Crystal  Space group  System  Theory  Remark  Result
gas-phase ion-pair formation e⁻ + SbEt2 → SbEt⁻ + C2H5⁺ + e⁻  -  -  ωB97M-V//ωB97X-D3(BJ)  not checked against measurements  thermochemical threshold energy at 0 K 9.07 eV
free-standing (010) slab of antipolar orthorhombic (Pbca) ZrO₂ with 4 cation layers  -  hkl relative to a 10.1 Å × 5.3 Å × 5.1 Å cell, unpassivated  r2SCAN+rVV10  this method missed its lab check  change from the bulk in the spacing between cation layers 1 and 2 (counted from the surface, mean of both faces) -4.5 %; change from the bulk in the spacing between cation layers 2 and 3 (counted from the surface, mean of both faces) 1.1 %
beta-Si₃N₄  P6₃/m  B substituting for Si next to O substituting for N, most stable geometry for each charge state  r²SCAN  the pair may not be bound; not checked against measurements  relaxation volume (charge -2, Fermi level at the valence band top) -4.5 Å³; relaxation volume (charge -2, Fermi level at the conduction band bottom) -9.1 Å³; slope of the formation energy with tensile biaxial strain in the (001) plane (charge -2, Fermi level at the valence band top) 290 meV/%; slope of the formation energy with tensile strain under uniaxial stress along [100] (charge -2, Fermi level at the valence band top, minimum over orientations) 63 meV/%; slope of the formation energy with tensile strain under uniaxial stress along [100] (charge -2, Fermi level at the valence band top, maximum over orientations) 115 meV/%
ring-C6 adsorbed on Si-terminated C54-TiSi2(111)  -  ring-C6: a ring of bare carbon atoms  rev-vdW-DF2  the surface itself rearranges  net Bader charge on the adsorbate -4.55 e; work function change on adsorption (one adsorbate per 1.36 nm²) 0.12 eV; highest harmonic wavenumber of the adsorbate 1290 cm-1
Si  -  monovacancy next to a H interstitial defect, net magnetization 0 μB (q = +1), 1 μB (q = 0)  HISS  such values missed their lab check  vertical emission energy if radiative (electron capture at charge +1) 1.07 eV; vertical photoionization energy (electron release from charge 0) 1.31 eV; vertical emission energy if radiative (hole capture at charge 0) 0.11 eV; vertical photoionization energy (hole release from charge +1) 0.36 eV
methylated amorphous SiO₂ with 2.8 Si-CH₃/nm² and 1.4 OH/nm² (model of SiOCH)  -  full inhibitor layer of phenol (bound by phenol → C6H5O* + H*, opening a bond of the surface), 1.45 nm² surface unit cell, packing density 3.4 molecules/nm²  optB88-vdW//r2SCAN+rVV10  r2SCAN+rVV10 missed its lab check on layers' densities and losses; one patch of a glass that a learned potential made; the layer with a gap isn't in its best packing; the slab may have a lower form; this layer may not form  reaction energy of putting back the most weakly held molecule -1.98 eV
amorphous Al₂O₃ with 7.2 OH per 100 Å² of surface  -  reaction O-H* + MoOF4 → O-MoOF3* + HF at a full inhibitor layer of acetylacetone (enol) (bound by Hacac + OH* → C5H7O2* + H2O; 3.6 per nm²), less one molecule per cell,, supercell area 1.11 nm², p_gas = 10 Pa  transition-state theory on HSE06-D3(BJ)//r2SCAN+rVV10  not checked against measurements; from a constrained structure, not a true saddle; one patch of a glass that a learned potential made; the slab has a lower form; the top may be a constrained point on the way into the layer; with estimated vibrations  log10 of the net rate per site in s⁻¹, ignoring competing reactions (250 °C) 2.6; log10 of the net rate per site in s⁻¹, ignoring competing reactions (400 °C) 1.8; log10 of the net rate per site in s⁻¹, ignoring competing reactions (550 °C) 1.4
Si(SiH₃)₃-F + H2O (aqueous Si-F cleavage assisted by HF, cluster model of halogen-etched Si)  -  1 M etchant, 3 more waters treated explicitly, direct channel with no intermediate adduct, distinct from the lowest-lying path found  LC-ωPBE-D3(BJ)/SMD//B3LYP-D4  this method missed its lab check  Gibbs energy barrier at 25 °C (largest rise from the reactants or any minimum reached first) 72.2 kJ/mol
VN  P-6m2  W migration by the vacancy mechanism, on V's site, paired with a vacancy of V  r²SCAN  -  Bader charge of W (in the lowest state) 1.79 e; magnetic moment of W (in the lowest state) 0.0 μB; relaxation volume (in the lowest state) 0.9 Å³; shortest W-N distance (in the lowest state) 2.05 Å
W (110), bare  -  reaction MoO2Cl2 → MoO2Cl* + Cl* at a full inhibitor layer of aniline (bound by aniline → C6H6N* + ½ H2; 2.0 per nm²), slab cell with a surface area of 1.48 nm²  optB88-vdW//r2SCAN+rVV10  not checked against measurements; an unconfirmed saddle  transition-state energy (relative to the separated reactants) -4.41 eV
the gas-phase reaction Mg(iBu)Cl → MgCl + iBu  -  -  a collision-limit estimate on r2SCAN-D4//PBE0-D3(BJ)  not checked against measurements  log10 of an upper bound on the high-pressure rate constant in s⁻¹ (200 °C) -6.0; log10 of an upper bound on the high-pressure rate constant in s⁻¹ (300 °C) -1.6; log10 of an upper bound on the high-pressure rate constant in s⁻¹ (400 °C) 1.4
Hf₀.₅Zr₀.₅O₂ (polar orthorhombic, Pca2_1) co-doped with Y on 6.25% and Ti on 3.12% of cation sites, with charge-compensating vacancies on 1.56% of the O sublattice  -  at zero stress, single quasirandom Zr₁₅Hf₁₄Y₂TiO₆₃ supercell without domain walls, tensor axes: 1 long axis, 3 along P (P = 0 in fluorite)  GGA-PBEsol  not checked against measurements  elastic constant C11 355 GPa; elastic constant C22 372 GPa; elastic constant C33 373 GPa; elastic constant C23 128 GPa; elastic constant C13 116 GPa; elastic constant C12 144 GPa
cluster of 4 Mn atoms on the clean (100) surface of distorted cubic TaN  -  energetically best arrangement flat on the substrate  GGA-PBEsol  a soft, vacancy-free slab, unlike the real crystal  shortest Mn-Mn distance within the cluster 2.44 Å; shortest distance to a surface N atom 1.88 Å; net Bader charge on the cluster 0.67 e; net Hirshfeld spin moment on the cluster 0.2 μB; adhesion energy against the free cluster frozen in this shape (positive if bound) 8.36 eV
gas-phase dissociation In(OMe) → In + OCH3  -  -  CCSD(T)//ωB97X-D3(BJ)  not checked against measurements  bond dissociation energy at 0 K 3.47 eV
zinc blende Al0.67Sc0.33N with Mg on 6.25% of the cation sites and compensating vacancies on 2.08% of the N sites  -  stress-free, one quasi-random Al29Sc16Mg3N47 cell  r2SCAN+rVV10  not checked against measurements  lattice constant a 4.564 Å
ZrO₂ (polar orthorhombic, Pca2_1) co-doped with Al on 6.25% and Si on 3.12% of cation sites, with charge-compensating vacancies on 1.56% of the O sublattice  -  at zero stress, single quasirandom Zr₂₉Al₂SiO₆₃ supercell without domain walls, tensor axes: 1 long axis, 3 along P (P = 0 in fluorite)  HSE  not checked against measurements; the polar phase is strongly distorted  elastic constant C11 264 GPa; elastic constant C22 390 GPa; elastic constant C33 397 GPa; elastic constant C23 138 GPa; elastic constant C13 80 GPa; elastic constant C12 109 GPa